Calculated properties

Within RPBE//r²SCAN+rVV10, the reaction B(C2H5)3(g) + NH2* → NH(B(C2H5)2)* + C2H6(g) (exchange with a surface group; the two bonds swap partners) at a surface Al atom on otherwise hydrogen-covered AlN(0001) surface (H on three top atoms in four, a neighbouring Al bears H, 1.00 nm² cell) (remark: not checked against measurements; the surface rearranged as it relaxed) is found to have a reaction energy from separated reactants to separated products of -0.67 eV, a relative energy of the adsorbed product state before desorption (separated reactants = 0) of -0.59 eV and a desorption energy E_des of the gaseous product of -0.09 eV.
Within r²SCAN+rVV10, a surface Si atom (bonded to Si and Ge, and to O of the adsorbate; 0.6 Å below the adsorbate-free surface's top heavy atom) beside reacted O3 (split into 3 × O (on Si)) on bare Si0.5Ge0.5(100), with buckled dimers (p(2×2)) (coverage 0.82 per nm²) (remark: one random arrangement of the alloy; other products may be lower) is found to have a d_Si-Si of 2.34 Å, an internuclear distance of the silicon-germanium bond of 2.40 Å and an interatomic distance of the Si-O bond (substrate to adsorbate) of 1.62 Å.
a single cobalt atom on the (110) face of silver was studied in RPBE (remark: the same calculation in r2SCAN+rVV10 missed its lab check on barriers; the adatom is metastable, as it's lower once it enters or rearranges the surface), where its hopping diffusion barrier E_hop along the lowest-barrier direction equals 0.274 eV, its activation energy for adatom hopping in the second easiest direction equals 1.080 eV and its exchange diffusion barrier with a surface atom equals 0.226 eV.
The reaction O-H* + O-BH2* → (O)2BH* + H2 (later ligand exchange; following O-H* + BH3 → O-BH2* + H2; the grafted B is bonded to one O and one OH of the surface) on amorphous SiO2 with 4.1 × 10¹⁴ OH groups/cm² (computational cell spanning 1.45 nm^2) was studied in RPBE//r²SCAN+rVV10 (remark: r2SCAN+rVV10 missed its lab check on barriers; one patch of a glass that a learned potential made), where its activation energy equals 0.84 eV and its reverse barrier from the adsorbed products equals 2.05 eV.
Within r²SCAN, yttrium-doped GaAs (F-43m) with a dopant concentration of 3.4×10²⁰ atoms/cm³ (1.56% of the gallium replaced) (neutral dopants on a regular lattice, r2SCAN cell of the dopant-free crystal, SOC off) (remark: not checked against measurements) is found to have a free-carrier-to-dopant ratio n_free/N_dop (carriers in host bands) of 0.00.
A Cl atom (bonded to W) of intact adsorbed WCl6 on monoclinic HfO2(-111) hydroxylated to 2.3 bridged and 2.3 terminal OH groups/nm² (0.76 nm⁻² coverage) was studied in r²SCAN ΔSCF on r²SCAN+rVV10 geometries (remark: not checked against measurements; at best metastable, as a reacted form is lower; a bond of the surface opens; less sure, as electrons probably drifted into a level that the hole pulls down), where its Cl 2p3/2 binding energy shift relative to Cl bonded to W in gas-phase WCl6 equals -2.07 eV and its final-state contribution to the Cl 2p3/2 core-level shift relative to Cl bonded to W in gas-phase WCl6 equals -0.95 eV.
the Si-terminated tetragonal WSi2(112) surface with one Si atom at 0.5 Å depth replaced by Ir was studied in RPBE on rescaled rev-vdW-DF2 geometries (remark: the same calculation in rev-vdW-DF2 missed its lab check on pure metals), where its substitution energy of Ir for Si relative to bulk Ir and bulk Si equals -0.05 eV and its solute segregation energy (zero at the corresponding site 4.4 Å deep, negative where this site is more stable) equals -2.27 eV.
hexafluorobutadiene adsorbed on 4H-SiC(0001), with one H on each top Si atom (molecular adsorbate, areal density 1.02 nm⁻²) was studied in r²SCAN+rVV10, where its net charge of the adsorbed species by Bader partitioning equals -0.04 e and its vacuum level shift ΔE_vac due to adsorption equals -0.05 eV.
Within r²SCAN+rVV10, the reaction SiH2Cl* → SiHCl* + H* (decomposition of an adsorbed fragment; the group's H moves to a surface Si atom that is two bonds from its site) at the two atoms of one dimer (Si-SiH2Cl and Si-Cl) on otherwise bare Si(001)-(2×1) strained +1.5% in plane (2.44 nm² simulation cell) (remark: not checked against measurements; a bare dimer is flat rather than buckled in some state; a ligand bridges two atoms, which the equation doesn't show; a state may be no true minimum; its electronic state is in doubt; on this stretched face a flat dimer may be lower; the reference surface relaxed to a lower form) is found to have an E_rxn of 0.15 eV.
A Ga atom (bonded to 4 O; 3.87 Å from the defect) at interstitial H (charge -1; as a hydroxyl; nearest metals Zn at 2.5 Å, Ga at 2.5 Å, Zn at 2.6 Å, Ga at 2.7 Å and Zn at 2.8 Å) in amorphous InGaZnO_x (In/Ga/Zn molar ratio 1/1/2) was studied in r²SCAN (remark: not checked against measurements; a learned potential made the glass; metals trap two of the electrons, and in HSE06 such forms are almost never as stable as charge +1; includes a lasting rearrangement of the glass; without the cell's charged background, about 0.2 eV higher per unit of positive charge; with the core hole its sign may differ), where its initial-state Ga 1s core-level shift (CLS) from the mean Ga binding energy in the defect-free film equals -0.38 eV and its Ga 1s BE shift (initial state only, same atom, defective minus pristine) equals 0.09 eV.
H diffusion along the Σ7 (0001) twist grain boundary in hcp Ru was studied in RPBE (remark: the same calculation in r2SCAN missed its lab check), where its activation energy for diffusion along [3-1-20] (including any defect formation energy) equals 0.56 eV, its activation energy for diffusion along [-15-40] (including any defect formation energy) equals 0.56 eV, its activation energy in the easiest direction minus the bulk value equals 0.07 eV and its activation energy in the easiest direction minus the bulk value, plus the segregation energy equals -0.12 eV.
Within HSE, an O vacancy with added H near the interface of HfO2 on Si(001) (1.1 Å into the amorphous HfO2 from interface 1, the upper (001) face of Si against HfO2) (remark: one site in one model; not checked against measurements) is found to have an energy required to remove the H atom to a free neutral atom at fixed defect charge 0 of 1.54 eV, a BE relative to gas-phase atomic H (E_F − E_V = 0 in Si, positive = favorable binding) of 3.07 eV and a binding energy referenced to a single H atom in vacuum (Fermi level midway between the Si VBM and CBM, positive for exothermic binding) of 2.51 eV.
the reaction Al(C2H5)2F* → Al(C2H5)F* + C2H5* on Al-terminated Ni2Al3(10-11) was studied in optB88-vdW//rev-vdW-DF2 (remark: the same calculation in rev-vdW-DF2 missed its lab check), where its activation barrier relative to the adsorbed reactant equals 0.36 eV and its transition-state level on the energy profile, with the gas-phase reactant as zero equals -1.66 eV.
Au dissolved interstitially in amorphous silicon nitride SiN:H with 20% H (+1 charge state, Fermi level at the middle of the gap, averaged over supercells using the most stable site in each) was studied in r²SCAN+rVV10 on r²SCAN geometries (remark: not checked against measurements; the glass is a bond-switching model; the guest binds to a flaw of the glass in some cells), where its formation energy in the Au-rich limit (bulk Au reference) equals 1.43 eV and its solution energy referenced to the isolated Au atom equals -2.38 eV.
The point defect Ru_Ge in Ge (at the measured lattice, charge -1, spin 1/2, about C3v symmetry, nucleus: Ge with 4 Ge at 2.44 to 2.45 Å, 10.16 Å from the atom with the most spin, mean of 3 alike) was studied in HSE (remark: sensitive to the k-mesh), where its spin-up minus spin-down electron count in the atom's Voronoi cell equals 0.008 electrons, its N_s↑ − N_s↓ in the atom's PAW sphere equals 0.003 electrons and its integrated p spin density inside the atomic PAW sphere equals 0.002 electrons.
A surface Rh atom (bonded to H and 9 Rh; level with the adsorbate-free surface's top heavy atom; one of 2 alike) beside reacted SiH2 (split into SiH (on Rh) and H (on Rh)) on bare Rh(111) (coverage 1.01 per nm²) was studied in RPBE ΔSCF on r²SCAN+rVV10 geometries (remark: its lab check passed, but had no case like this; other products may be lower), where its Rh 3d5/2 core-level binding energy (CLBE, Fermi-level reference, aligned to one measured peak) equals 306.80 eV and its Rh 3d5/2 CLS relative to the substrate component equals -0.42 eV.
the Ia-3 phase of In2O3 with bromine incorporated at 1.04% of its oxygen sites (4.8×10²⁰ dopants per cm³) (neutral dopants on a regular lattice, r2SCAN cell of the dopant-free crystal, SOC off) was studied in r²SCAN (remark: not checked against measurements), where its electron Fermi energy referenced to the conduction band edge equals 0.843 eV.
The point defect Ta_Hf in ordered Hf0.5Zr0.5O2 (No. 7) (polar orthorhombic phase, Hf and Zr in alternate (001) planes, charge 0, spin 1/2, about C1 symmetry, nucleus: Zr with 7 O at 2.04 to 2.26 Å, 3.46 Å from the atom with the most spin) was studied in DD-PBE0 on HSE06 geometries (remark: hardly checked against measurements for such a metal; the isotropic part lacks core polarization), where its axial hyperfine parameter b of ⁹¹Zr (defined by A∥ = a + 2b) equals -0.40 MHz.
Within rev-vdW-DF2, CH3C(CH2)N/NiAl(100) (Al-terminated) is found to have a net charge of the adsorbed species by Bader analysis of -1.68 e, an adsorption-induced work function change at a coverage of one adsorbate per 1.0 nm² of -0.44 eV and a highest harmonic wavenumber of the adsorbate of 3028 cm⁻¹.
Within RPBE//rev-vdW-DF2, the reaction CH3NC(CH2)N* → CH2CN* + CH3N* on Al/Cu-terminated η2-CuAl(001) (axes b < c < a) (remark: not checked against measurements) is found to have a reaction energy for separately adsorbed reactants and products of 0.28 eV.
Within r²SCAN with a full core hole, an O atom (of a hydroxyl; neighbours Zn at 1.89 Å (which has 4 O), Zn at 2.04 Å (5 O), In at 2.30 Å (6 O); H at 0.970 Å; 0.97 Å from the defect) at interstitial H (charge +1; as a hydroxyl; nearest metals Zn at 2.3 Å, Zn at 2.4 Å, Ga at 2.5 Å, In at 2.9 Å and In at 2.9 Å) in amorphous InGaZnO_x (In/Ga/Zn molar ratio 2/1/3) (smeared by 1 eV, energy axis anchored to the peak position measured for ZnO) (remark: not checked against measurements; a learned potential made the glass) is found to have a maximum cross-section σ_max of the 1st of 3 O K-edge absorption peaks of 1.42 Mb, an O K-edge absorption cross section at the 2nd of 3 peaks of 0.88 Mb and an oxygen K-edge X-ray absorption cross section at peak 3 of 3 of 0.67 Mb.
octafluorocyclobutane adsorbed on hydroxylated bixbyite Y2O3(111), with 3.1 bridging OH per nm² (molecular adsorbate, areal density 0.52 nm⁻²) was studied in RPBE-D3//r²SCAN+rVV10 (remark: not checked against measurements), where its binding energy to the surface (negative if bound) equals -0.27 eV.
Within ωB97M-V/SMD//B3LYP-D4, the aqueous cleavage of the Mo-O bond of MoO2(OH)-OMoO2OH (a cluster model of MoO3) by water (3 further explicit waters, in pure water, hydrolysis) (remark: this method missed its lab check; includes the metal's uptake of water; the metal may hold too few waters; forms with a further bridge, which can be much lower, were left out) is found to have a Gibbs energy change ΔG for forming the prereaction complex from the separated reactants at 25 °C of -10.8 kJ mol⁻¹ and a G(product complex) − G(separated reactants) at 25 °C of 13.8 kJ mol⁻¹.
Within r²SCAN ΔSCF on r²SCAN+rVV10 geometries, a C atom (in C6H18N3Zr; bonded to 3 H and N; one of 6 alike) of the adsorbed product of the step O-H* + Zr(NMe2)4 → O-Zr(NMe2)3* + HNMe2 on OH-terminated β-Ga2O3(010) with 5.8 terminal and 5.8 bridging hydroxyls per nm² (0.73 nm⁻² coverage) (remark: not checked against measurements; the product may have lower forms) is found to have a ΔE_B(C 1s) referenced to the mean of 8 C atoms bonded to 3 H and N in gas-phase TDMAZ of -0.75 eV, an initial-state part of the C 1s shift (relative to C bonded to 3 H and N in gaseous Zr(NMe2)4, a mean over 8 such atoms) of 0.06 eV and a screening contribution to the C 1s CLS vs. C bonded to 3 H and N in gas-phase tetrakis(dimethylamido)zirconium, mean of 8 such atoms of -0.81 eV.
The point defect Be_Zr in baddeleyite (ZrO2) (charge -1, spin 1/2, about C1 symmetry, nucleus: O with 3 Zr at 2.12 to 2.27 Å and 1 O at 2.19 Å, with the most spin) was studied in HSE (remark: this charge is never the stable one), where its integrated p spin density inside the atomic PAW sphere equals 0.548 electrons.
gaseous ZnEt(NiPr2) (name: (diisopropylamido)(ethyl)zinc) was studied in binary-encounter-Bethe (BEB) theory on G0W0 levels//ωB97X-D3(BJ) (remark: not checked against measurements), where its E(σ_max) for electron-impact ionization equals 76 eV.
The point defect Pt_Si in ZrSiO4 (No. 141) was studied in r²SCAN, where its shortest Pt–O separation, defect charge +1 equals 1.85 Å, its Pt displacement from the ideal lattice site, charge state +1 equals 0.03 Å, its shortest Pt–O separation, defect charge 0 equals 1.88 Å, its Pt displacement from the ideal lattice site, charge state 0 equals 0.06 Å, its shortest Pt–O separation, defect charge -1 equals 1.93 Å and its Pt displacement from the ideal lattice site, charge state -1 equals 0.00 Å.
Within harmonic transition-state theory on RPBE//rev-vdW-DF2, the reaction Co(CH3C(CH2)CH3)(tmeda)Cl* → Co(tmeda)Cl* + CH3C(CH2)CH3* on Al/Co-terminated CoAl(110) (tmeda: tetramethylethylenediamine) is found to have a log10 of the reverse rate constant in s⁻¹ at 300 °C, per site at unit coverages of 1.1.
Within harmonic transition-state theory on r²SCAN+rVV10//rev-vdW-DF2, Si3H8* → SiH3SiH2* + SiH3* on tetragonal MoSi2(112) (Si-terminated) with 6.5 Br/nm² preadsorbed (periodic surface cell of 1.24 square nanometres) (remark: the same calculation in rev-vdW-DF2 missed its lab check on clean surfaces' barriers; the layer has a lower arrangement that the search missed; the barrier may be too high, as the path starts above the reactants' lowest state; the surface itself rearranges; the layer rearranges into a higher form than its reference, and a lower one may exist) is found to have a common logarithm of the reaction probability per surface collision from the gas phase at 300 °C, layer blocking not included of -18.0.
Within PBE0-D3(BJ)//ωB97X-D3(BJ), the reactant complex of the gas-phase ligand exchange MoO2(acac)2 + BH3 → MoH(O)2(acac) + BH2OC(CH3)(CHC(CH3)(O)) (singlet; acac: acetylacetonate) (remark: not checked against measurements) is found to have a ΔH(298 K) relative to separated reactants of -93.1 kJ mol⁻¹.
Cu interstitial at the (111) intrinsic stacking fault in AlSb (No. 216) (q = +1, with respect to the lowest-energy bulk site on the polar fault's low-energy side) was studied in PBEsol on rescaled r²SCAN geometries (VASP) (remark: not checked against measurements; uncertain by about 0.005 eV from the potential step across the fault), where its site energy ΔE with a coordination shell of 3 Al and 3 Sb, 0.0 Å from the central plane of the planar defect equals -0.066 eV.
La/Ga co-doped BaTiO3 perovskite (1 La replacing Ba and 1 Ga replacing Ti per 8 f.u.) (one quasi-random atomic arrangement, lattice vectors frozen at their stress-free values, symmetry R3m, pseudo-cubic axes a, b, c from shortest to longest, one domain at 0 K) was studied in r²SCAN+rVV10 with PBEsol's Born charges and ε∞ (remark: this method missed its lab check; seems to include a switch that may be irreversible; the cell is polar, so this may be a frozen ferroelectric's response), where its large-signal permittivity along c over ±1 MV/cm equals 226, its change in c-axis polarization on applying 1 MV/cm along c with the stiffer polarity equals 5.18 μC/cm², its dielectric energy density at 1 MV/cm along the stiffer of the ±c directions equals 2.43 J/cm³, its polarization change ΔP from 0 to 1 MV/cm along the softer of the ±c directions equals 34.68 μC/cm² and its stored energy density W at E = 1 MV/cm (E ∥ c, softer sense) equals 6.38 J/cm³.